MS-B86bl run on AgSc₃Mg₄ (No. 123) finished: DOS near E_F (about ±0.4 eV) = 0.781 states/eV per atom
PET-OMat-S (machine-learned potential) run on ZnSc₃N (No. 74), neutral vacant nitrogen site, 30-atom cell, from the pure elements finished: ΔE_f = 4.5 eV
r2SCAN run on In₃Al₂YTe₆ (No. 12) finished: average distance between Al and its 6 nearest neighbours = 2.865 Å
HSE06 run on Zn₂Cd₄Se₅Te (No. 156), selenium-site phosphorus (site 2 of 5), 1 in 15 finished: substitution energy = 2.4 eV